formula & space group & method & result \\
\hline
Y₂Sc₄S₉ & P3̄c1 & DFT (r2SCAN) & bulk over shear modulus 2.43; longitudinal sound speed 6.34 km/s; transverse sound speed 3.27 km/s; mean sound speed 3.66 km/s; Debye temperature 386 K; minimum lattice thermal conductivity 0.90 W/(m K) \\
Pd₉AuTe₂ & P4/mmm & DFT (r2SCAN) & states at Fermi level with spin-orbit coupling 0.59 per eV per atom \\
Rh4GeSb3 & Pm & DFT (r2SCAN) & interband ε2 (3 eV) 16; interband ε2 (5 eV) 13 \\
C10H12IN3O & P-1 & r²SCAN+rVV10 & quadrupole coupling size (I) 70.1 MHz; highest NQR line (I) 20.3 MHz \\
Li2InVF6 & P1 & r²SCAN+U & magnetisation 0.17 T \\
BaAgAlF6 & P312 & DFT (r2SCAN) & elastic constant (C11) 90.1 GPa; elastic constant (C12) 73.9 GPa; elastic constant (C13) 42.5 GPa; elastic constant (C33) 57.7 GPa; elastic constant (C44) 25.4 GPa; elastic constant (C15) 5.9 GPa \\
TiAu₄Al & C2/m & DFT (r2SCAN) & states at the Fermi level 0.28 per eV per atom \\
LaZrSb & P4/nmm & r²SCAN+rVV10 & formation energy -0.98 eV/atom \\